Q: What does GGA-PBEsol give for LiTlO2 (space group P3m1)?
A: The elastic Debye temperature is 270.5 K.

Task: estimate the GGA-PBEsol result for Be3CdS2Se2 (space group R3m).
Answer: elastic Debye temperature 385.2 K